WC gives a neutral Ru vacancy in Mg3Ru2Ga3 in P-62m (24-atom cell) an average DOS within approximately ±0.4 eV of the Fermi level of 0.453 states/eV per atom.

DFT (PBEsol) gives Au substituting for Mg (4-fold site) in Mg9Si5 in P63/m (1 in 18) an average DOS within approximately ±0.4 eV of the Fermi level of 0.222 states/eV per atom.

DFT (PBEsol) gives Hg substituting for Tl in LaPdTl in P31m (1 in 9) an average DOS within approximately ±0.4 eV of the Fermi level of 0.655 states/eV per atom.

HSE06 hybrid DFT gives the point defect O_i[0] in Pd6ScSb in P4/mmm (32-atom cell) an average DOS within approximately ±0.4 eV of the Fermi level of 0.292 states/eV per atom.

vdW-DF-cx gives the point defect Re_Mn in Cu4PdMn in F-43m (1 in 4) an average DOS within approximately ±0.4 eV of the Fermi level of 0.497 states/eV per atom, a spin polarization near E_F of -15.91 %, a total spin moment m_s of the cell of 12.98 μ_B and a maximum spin magnetic moment on a single atom of 4.026 μ_B.

HSE06 hybrid DFT gives the point defect Zr_V in ordered TiVGe0.5Si0.5 in P4mm (1 in 8) an average DOS within approximately ±0.4 eV of the Fermi level of 0.460 states/eV per atom.

r2SCAN meta-GGA predicts that TaNbCu3Al3 in P4mm has an average DOS within approximately ±0.4 eV of the Fermi level of 0.516 states/eV per atom.

DFT (PBEsol) predicts that the point defect Nb_i[0] in Nb2Y2C3 in P-1 (35-atom cell) has an average DOS within approximately ±0.4 eV of the Fermi level of 0.473 states/eV per atom.

r2SCAN meta-GGA predicts that Mg9LaSc2 in C2/m has an average DOS within approximately ±0.4 eV of the Fermi level of 0.830 states/eV per atom.

rMS-RPBEl gives the point defect Cu_i[0] in Cu8AgSe6 in R-3 (30-atom cell) an average DOS within approximately ±0.4 eV of the Fermi level of 0.478 states/eV per atom.

r2SCAN meta-GGA predicts that the point defect Zr_Sc in PtRh2Sc in P4/mmm (1 in 8) has an average DOS within approximately ±0.4 eV of the Fermi level of 0.800 states/eV per atom.

OFR2 gives the point defect Mn_Cu (site 3 of 4) in AlCu4Co3 in P3m1 (6.25% Mn) an average DOS within approximately ±0.4 eV of the Fermi level of 0.612 states/eV per atom, a spin polarization near E_F of -47.40 %, a total spin moment m_s of the cell of 24.12 μ_B and a maximum spin magnetic moment on a single atom of 3.543 μ_B.

BLYP gives CoWGe in Pnma an average DOS within approximately ±0.4 eV of the Fermi level of 0.699 states/eV per atom.

r2SCAN meta-GGA predicts that the point defect La_Fe[0] in C15 Fe2La in Fd-3m (24-atom cell) has an average DOS within approximately ±0.4 eV of the Fermi level of 0.917 states/eV per atom, a spin polarization near E_F of -37.26 %, a total spin moment m_s of the cell of 30.58 μ_B and a maximum spin magnetic moment on a single atom of 2.660 μ_B.

HSE06 hybrid DFT predicts that the point defect V_Sc[0] in ZrScP2 in R-3m (52-atom cell) has an average DOS within approximately ±0.4 eV of the Fermi level of 0.263 states/eV per atom.

r2SCAN meta-GGA predicts that ordered WAl0.25In0.75O4 in P-1 has an average DOS within approximately ±0.4 eV of the Fermi level of 0.403 states/eV per atom and an alloy formation enthalpy from the I41/a parent compounds WAlO4 and WInO4 of 29.19 meV per atom.

r2SCAN meta-GGA predicts that N substituting for C (site 2 of 3) in Nb2Ti3C5 in R-3m (1 in 20) has an average DOS within approximately ±0.4 eV of the Fermi level of 0.289 states/eV per atom.

rev-vdW-DF2 gives BaSb2 in I41/amd an average DOS within approximately ±0.4 eV of the Fermi level of 0.503 states/eV per atom.

r2SCAN+D4 gives the point defect V_Ag[0] (site 6 of 6) in Zn2Ag10Ba in P-1 (26-atom cell) an average DOS within approximately ±0.4 eV of the Fermi level of 0.318 states/eV per atom.

v2-sregTM gives the point defect N_P[0] in Al2Ga2N3P in R3m (32-atom cell) an average DOS within approximately ±0.4 eV of the Fermi level of 0.054 states/eV per atom.

optPBE-vdW predicts that As substituting for Se (site 2 of 2) in TaW4S8Se2 in P1 (1 in 4) (remark: doubtful: the average over energy may be far from the value at the Fermi level itself, and can even change the other way) has an average DOS within approximately ±0.4 eV of the Fermi level of 0.325 states/eV per atom.

r2SCAN meta-GGA predicts that a neutral Ni-on-Cu antisite (site 3 of 3) in CoNi3Cu4 in Cmm2 (32-atom cell) has an average DOS within approximately ±0.4 eV of the Fermi level of 0.857 states/eV per atom, a spin polarization near E_F of -60.76 % and a maximum spin magnetic moment on a single atom of 1.981 μ_B.

N12 predicts that In15V in C2 (far pair) has an average DOS within approximately ±0.4 eV of the Fermi level of 0.587 states/eV per atom, a spin polarization near E_F of 10.43 %, a total spin moment m_s of the cell of 4.888 μ_B and a maximum spin magnetic moment on a single atom of 2.157 μ_B.

DFT (PBEsol) gives ordered Sn0.3Ge0.3Si0.4 in Cm an average DOS within approximately ±0.4 eV of the Fermi level of 0.068 states/eV per atom.